DFT-PBE run on Au4C3 (space group R-3m) finished: volume = 15 Å³ per atom
DFT-PBE run on Ag3CuIn8 (space group C222), (001) biaxial strain, ε = -3% finished: volume = 22 Å³ per atom
DFT (r2SCAN) run on Ti3VO8 (space group C222) finished: largest spin moment on one atom = 0.912 μB
SevenNet-l3i5 (machine-learned potential) run on Hf5CN4 (space group R-3m), -1% strain applied along the [0001] axis finished: energy relative to the unstrained cell = 1.062 meV/atom, uniaxial stress, positive in tension = -2.863 GPa
DFT (LDA) run on MoPd2NiGe2 (space group P-4m2), (100) biaxial strain, ε = -2.4% (remark: doubtful: the cells may differ in a second way, such as a distortion that only some of them made, so their differences needn't come from the stated change) finished: density of states within about 0.2 eV of the Fermi level = 1.031 states/eV per atom
DFT-PBEsol run on antifluorite sodium monosulfide (space group Fm-3m) (remark: doubtful) finished: bulk modulus = 29 GPa [observed: bulk modulus 49.4 GPa (antifluorite, isothermal, literature value used as model input)]
WC run on SnVS2Se2, sheet, on the lattice of SnHfS2Se2 finished: density of states within about 0.2 eV of the Fermi level = 0.461 states/eV per atom, spin polarisation near the Fermi level = 38.02 %, largest spin moment on one atom = 0.619 μB
hybrid DFT (HSE06) run on La2FeScO6 (space group P4/mmm), at p = 10 GPa finished: net magnetic moment = 0.3 μB per atom
DFT-PBEsol run on ZrTaTi2Si4 (space group Pmm2) finished: volume = 15 Å³ per atom
HSE06@PBE run on NbS2Cl2 (space group C2/m) finished: theoretical smallest direct gap = 2.266 eV
vdW-DF2 run on YScInN3 (space group P3m1), shear strain of +3% between the [11-20] and [1-100] directions (remark: doubtful) finished: hole mass (harmonic mean over directions) = 0.497 m_e
DFT-PBE run on CrMnBi2 (space group P-3m1), lattice parameters set to CrMnSb2 values finished: density of states within about 0.2 eV of the Fermi level = 0.574 states/eV per atom, mean Fermi velocity = 4.636 10⁵ m/s, spin polarisation near the Fermi level = 16.21 %, largest spin moment on one atom = 3.044 μB
DFT-PBEsol run on NbZrTi2Si4 (space group Pmmm) finished: lattice constant a = 3.630 Å, lattice constant b = 4.455 Å, lattice constant c = 7.584 Å, density = 5.309 g/cm³, mean distance to the nearest neighbour = 2.594 Å, shortest distance from Nb to its first shell of neighbours = 2.678 Å
DFT-PBEsol run on Ag4CuAl5 (space group P-6m2), at p = 1.5 GPa finished: density of states within about 0.2 eV of the Fermi level = 0.253 states/eV per atom
DFT-PBEsol run on AlGaO3 (space group R3c) finished: elastic constant C33 = 393.2 GPa, elastic constant C44 = 109.2 GPa
DFT-PBEsol run on CsBiZr2O6 (space group P4/mmm) finished: volume = 14 Å³ per atom